DFT results

According to LAK on r2SCAN geometries, a hydroxyl's H at interstitial H (charge +1) in non-crystalline In-Ga oxide of metal composition In:Ga = 3:1 (remark: such values missed their lab check, which had only other elements; a learned potential made the glass; some sites aren't minima in HSE06; some sites include a lasting rearrangement of the glass) has a ²H quadrupole coupling e²qQ/h (C_Q), average magnitude over 16 sites of 0.231 MHz, an unsigned quadrupolar coupling C_Q of the ²H nucleus, lowest value among 16 sites of 0.135 MHz, a max abs(C_Q) for ²H over 16 sites of 0.288 MHz, a 1σ width of the distribution of ²H quadrupolar coupling (C_Q) magnitudes over 16 sites of 0.042 MHz, an absolute ²H quadrupole coupling constant C_Q, averaged over the 4 sites where the attached O is coordinated by 2 In and 1 Ga of 0.213 MHz and a size of the quadrupole coupling C_Q of ²H (mean over the 9 sites where its O is bonded to 3 In) of 0.229 MHz. According to CCSD(T)//ωB97X-D3(BJ), non-resonant production of the Os⁺/O⁻ ion pair by electron impact on gaseous OsO (remark: not checked against measurements; some of this molecule's thresholds have a large triples correction; a ground state's spin is unsure; lacks the spin-orbit correction) has a thermochemical threshold at 0 K of 11.90 eV. At the PBE0-D3(BJ)//ωB97X-D3(BJ) level, the gas-phase dissociation SnMe(OH)3 → SnMe(OH)2 + OH (remark: not checked against measurements) shows a 0 K bond dissociation energy of 3.77 eV. At the r2SCAN on HSE06 geometries level, chlorine replacing oxygen paired with a missing aluminum atom (Cl_O–V_Al) in α-aluminum oxide (R-3c) (charge +1, spin 1/2, about C1 symmetry, nucleus: Cl with 1 O at 1.67 Å and 2 Al at 2.55 to 2.57 Å, part of the defect, 2.26 Å from the atom with the most spin) (remark: the ground state is unsure) shows a C_Q(³⁵Cl) of -99.9 MHz and a spin-up minus spin-down electron count in the atom's Voronoi cell of 0.184 electrons. According to RPBE//rev-vdW-DF2, the reaction CNH* → NH* + C* on Ru(10-11) has an energy barrier for the surface reaction from the adsorbed initial state of 0.91 eV. According to rev-vdW-DF2, crystalline Co(C5H5)2 (molecular crystal, space group P21/c, 2 formula units per primitive cell, hypothetical packing copied from the Fe analogue) (remark: this method missed its lab check on differences between like compounds; this functional's sublimation energies depend on the pseudopotentials) has an electronic energy change on sublimation (no vibrational terms) of 83.1 kJ/mol, a subl. enthalpy (298 K) of 77.6 kJ/mol, a rigid-molecule static sublimation energy (in-crystal molecular geometry) of 85.4 kJ/mol and a conformational energy change from the in-crystal to the relaxed gas-phase geometry of -2.3 kJ/mol. According to r2SCAN+rVV10, SiMe3(NMe2) adsorbed on bare monoclinic HfO2(001) (coverage 0.95 per nm², intact) (remark: not checked against measurements; the surface is metastable, as it has a lower form; a bond of the surface opens) has an E_ad (negative values indicate attraction to the surface) of -1.58 eV. According to rev-vdW-DF2, N(CH3)3 adsorbed on Al-terminated RuAl(100) (remark: this method missed its lab check) has an adsorption energy, with more negative values meaning stronger binding of -0.99 eV and a reaction energy to form it from the gases CH4, NH3 and H2 of 1.63 eV. At the r²SCAN level, an O atom (neighbours Ga at 1.84 Å (which has 4 O), Zn at 1.88 Å (4 O), In at 2.13 Å (5 O); 3.94 Å from the defect) at interstitial H (charge -1; as H on metal; nearest metals Zn at 1.7 Å, Ga at 1.7 Å, Ga at 3.1 Å, Ga at 3.4 Å and Zn at 3.5 Å) in In-Ga-Zn oxide (amorphous, 2:2:1 metal atomic ratio) (remark: not checked against measurements; a learned potential made the glass; usually not the lowest form at this charge; without the cell's charged background, about 0.2 eV higher per unit of positive charge; with the core hole its sign may differ) shows an initial-state chemical shift of the O 1s binding energy from its mean in the defect-free film of -0.21 eV and a ΔE_B(O 1s, initial state) with respect to the same site in the defect-free cell of 0.27 eV. According to r2SCAN with semicore states, a Ga atom (bonded to 4 O at 1.83 to 1.87 Å) (the 3rd highest in coupling of 3 such) in amorphous Ga2O3 (a-Ga2O3) (defect-free, quenched sample 4) (remark: such values missed their lab check; a learned potential made the glass) has a ⁷¹Ga quadrupole coupling constant (C_Q) of 13.5 MHz. At the HSE06 on r2SCAN geometries level, the 24 Zn atoms in a-InGaZnO4 (cooling rate 3 K/ps) (defect-free, quenched sample 1) (remark: such values missed their lab check; a learned potential made the glass) shows a site-averaged absolute value of C_Q for ⁶⁷Zn (all Zn sites) of 21.6 MHz, a mean absolute value of C_Q (e²qQ/h) for ⁶⁷Zn in the 18 ZnO4 polyhedra of 22.5 MHz and a mean absolute value of C_Q (e²qQ/h) for ⁶⁷Zn in the 6 ZnO5 polyhedra of 18.9 MHz. At the HSE06 on r2SCAN geometries level, a Zn atom (bonded to 4 O; to 5 O without the defect; 2.27 Å from the defect) at an O vacancy holding one H (charge +1; as H on metal; the missing O was bonded to 1 In and 3 Zn; nearest metals Zn at 1.8 Å, In at 2.1 Å, Zn at 2.3 Å, Zn at 2.5 Å and Zn at 3.6 Å) in amorphous In-Ga-Zn oxide (In:Ga:Zn = 1:1:2) (remark: such values missed their lab check; a learned potential made the glass) shows a nuclear quadrupole coupling constant C_Q of ⁶⁷Zn of 23.5 MHz. At the r²SCAN level, cerium-doped HfO2 in the polar Pca2_1 phase, Ce on 12.5% of cation sites ((111) film at 0% biaxial strain, one quasi-random Hf28Ce4O64 cell, single domain, axis 1 the long one and 3 along the polarization as counted from fluorite) (remark: not checked against measurements) shows a piezoelectric coefficient e33 of -1.36 C/m2, a piezoelectric coefficient e31 of -1.77 C/m2, a piezoelectric coefficient e32 of -1.36 C/m2, a piezoelectric coefficient e15 of -0.24 C/m2 and a piezoelectric coefficient e24 of 0.63 C/m2. According to HSE06 on r2SCAN geometries, an O atom (bonded to 3 Ga; 2.79 Å from the defect) at an O vacancy holding one H (charge -1; as H on metal; the missing O was bonded to 3 Ga; nearest metals Ga at 1.9 Å, Ga at 2.0 Å, Ga at 2.6 Å, Ga at 3.2 Å and Ga at 3.4 Å) in amorphous In-Ga oxide (In:Ga = 1:5) (remark: such values missed their lab check; a learned potential made the glass; metals trap two of the electrons, and in HSE06 such forms are almost never as stable as charge +1) has a ¹⁷O quadrupole coupling constant (C_Q) of 5.63 MHz. According to ωB97X-D3(BJ), the reactant complex of the gas-phase reaction HfCpCl3 + SiF(OH)(OSiH3)2 → Hf(OSiF(OSiH3)2)CpCl2 + HCl (singlet; second reactant: a molecular model of a silanol beside a fluoride; surface modeled: silica) has a distance between the H and Cl atoms that become bonded in the reaction of 2.33 Å and a Mayer bond order of the H–Cl bond formed in the reaction of 0.07. According to PBEsol ΔSCF on r2SCAN+rVV10 geometries, a surface Si atom (bonded to H and 3 Si; 0.3 Å below the adsorbate-free surface's top heavy atom) beside reacted H2Se (split into HSe (on Si) and H (on Si)) on pristine p(2×2)-reconstructed Si(100) with buckled dimers (coverage 0.85 per nm²) (remark: its lab check passed, but had no case like this; other products may be lower) has a Si 2p3/2 BE (vs. E_vac of the adsorbate-free surface, one-point calibration to experiment) of 104.63 eV and a Si 2p3/2 chemical shift referenced to the substrate's own Si 2p3/2 line of 0.29 eV. According to PBEsol on r2SCAN+rVV10 geometries, a free-standing (101) film of 8 cation layers cut from polar orthorhombic (Pca21) Hf0.5Zr0.5O2 (polar axis c, Hf and Zr in alternate planes, 1×2 cell, with 1 × (F⁻ added on the positive face and O replaced by F on the negative face) per 74 Å² cell) (remark: not checked against measurements; includes the effect of the field from its faces' net charge) has a slab excess energy over the bulk crystal and isolated HF and H2O at 0 K, divided by the combined area of both faces of 1.345 J/m^2, a ΔE vs. bulk m-phase (P21/c) and free HF and H2O at 0 K of 441.3 meV per cation and a ΔE per added surface charge pair vs. the bare slab (HF consumed, H2O released, ΔE < 0 is favorable) of -4.476 eV. According to r2SCAN on PBEsol geometries, H randomly substituted for N in tetragonal dimolybdenum nitride (Mo2N) (I41/amd) (6.2 per 100 lattice sites, or 19% of the N sites) (remark: the perfect host distorts too; even the perfect host changes shape in PBEsol, so it may not keep this structure) has an estimated relative weight of Mo states in the Fermi-level PDOS of 96 %, an estimated relative weight of N states in the Fermi-level PDOS of 4 % and an estimated relative weight of H states in the Fermi-level PDOS of 0.0 %. At the rev-vdW-DF2 level, Cl in place of one Si atom 4.6 Å below the Si-terminated NiSi2(111) surface shows a Cl z-coordinate relative to the top atoms of the clean slab (positive towards vacuum) of -4.03 Å, a deviation of the chlorine atom from the regular lattice position of 0.58 Å, a nearest Cl–Ni separation of 2.34 Å, a nearest Cl–Si separation of 2.61 Å, a Cl Bader charge of -0.56 e and a greatest distance moved by a host atom of 0.20 Å. According to HSE, a vacancy of As in free-standing monolayer arsenene (buckled honeycomb) (remark: depends on the cell's size; such values missed their lab check) has a (1+/0) donor level above the valence band of 0.17 eV, a (1+/0) donor level below the conduction band of 2.10 eV and a position of the +1/0 defect transition level relative to E_vac of -5.69 eV. At the HISS level, carbon replacing nitrogen (C_N) in wurtzite aluminum nitride (net spin 2 μB at charge +1 and 1 μB at charge 0) (remark: such values missed their lab check) shows a vertical luminescence energy for conduction-band electron capture, initial defect charge +1 of 4.51 eV, an E_abs for electron photoemission to the conduction band from q = 0 (vertical) of 6.34 eV, a vertical emission energy for radiative capture of a hole by the defect in charge state 0 of 0.27 eV and a vertical absorption energy for exciting a valence band electron to the defect at charge +1 of 2.11 eV. According to ωB97M-V//ωB97X-D3(BJ), Cl⁻ production by DEA to gas-phase HfH2Cl2 with HfH2Cl as the neutral fragment (remark: not checked against measurements) has a thermochemical threshold at 0 K of 1.95 eV. At the ωB97M-V without VV10//ωB97X-D3(BJ) level, gaseous AuCl3 (name: gold trichloride) shows a net dipole moment of 0.56 D. According to r²SCAN, Si_Mo-V_Mo pair in tetragonal pentamolybdenum trisilicide (Mo5Si3) (I4/mcm) (remark: this method missed its lab check on diffusion in compounds) has a migration barrier along c of 2.53 eV, a c-axis diffusion activation energy Q, E_f + E_m, stoichiometric composition at 300 °C of 5.56 eV and a migration barrier along the c axis relative to the lowest metastable state on the path of 2.13 eV.